Calculated properties

We ran WC on the (010) surface of HfWO4 (space group Cmmm) (3.5 Å film) (remark: doubtful: it includes the strain energy of another functional's geometry) and found that its surface energy is 1.30 J/m2.

We ran RPBE on a RuCoNi(100) slab (space group P2_1/m, monoclinic) (8.7-Å-thick slab) and found that its work function is 4.25 eV.

When an ordered Mg0.5Zn0.5Te(11-20) slab (space group P3m1, trigonal) (6.7-Å-thick slab) is calculated with PBE, the surface energy is 0.25 J/m2.

We ran PBEsol on v_V (q = 0) (site 2 of 2) in HfTiV2O8 (space group Cmm2, orthorhombic) (24-atom host supercell) and found that its mean outward shift of the defect site's first shell of neighbours is 0.209 Å and its largest shift of a host atom is 0.788 Å.

When H_i (q = 0) in Nb2CN (space group P3m1, trigonal) (36-atom supercell, elemental reference states) is calculated with PET-OMAD-S (machine-learned potential), the formation energy is -0.18 eV.

When the (010) surface of RhPbBi (space group Ima2) (6.7 Å film) is calculated with PBEsol, the work function is 3.86 eV.

When In_Au (q = 0) (next to 3 Ag, 6 Au and 2 In) in Au3AgIn (space group P3m1, trigonal) (30-atom host supercell) is calculated with LDA, the mean outward shift of the defect site's first shell of neighbours is 0.046 Å and the largest shift of a host atom is 0.565 Å.

When Sn3Hf3S6Te4Se2 (space group P3, trigonal) is calculated with PBE+D3(BJ), the volume is 25.5 Å³/atom.

We ran LDA on Bi substituting for Si (site 2 of 2) in SiGe3 (space group P3m1) (under -0.75% of biaxial strain in the (0001) plane, 25% Bi) and found that its theoretical gap between filled and empty levels is 0.000 eV.

When ordered Ga0.5Al0.5P (space group P-4m2, tetragonal) is calculated with PBEsol, the lattice constant a is 3.860 Å and the lattice constant c is 5.448 Å.

We ran PBE on a Ti3Pt3Ge2Si(100) slab (space group I-4m2, tetragonal) (6.3-Å-thick slab) and found that its surface energy is 1.94 J/m2.

When a sheet of Al3GaP2Br2 is calculated with PBEsol (remark: doubtful: the cell and its end members may not have kept one structure), the energy of mixing from Al2PBr and Ga2PBr as such sheets is -22.32 meV/atom.

When a CoPd(10-10) slab (space group P6_3/mmc, hexagonal) (6.9-Å-thick slab) is calculated with MEAM (force field), the surface energy is 1.87 J/m2.

We ran r2SCAN+D3(BJ) on Al2TaNbO8 (space group Pnc2, orthorhombic) and found that its theoretical widest gap near the Fermi level is 3.448 eV and its theoretical gap between filled and empty levels is 3.448 eV.

We ran AM05 on ordered Mg0.5Zn0.5Se (space group P3m1, trigonal) and found that its volume is 25.2 Å³/atom.

When ordered Ge1.5Si5.5C (space group Cm, monoclinic) is calculated with MACE-MPA-0 (machine-learned potential), the shear modulus (Hill average) is 38.69 GPa and the Young's modulus (Hill average) is 98.60 GPa.